Simulation summary

Ba4 Fe4 O9 [Fmmm] by r2SCAN+U => heat of formation -2.29 eV per atom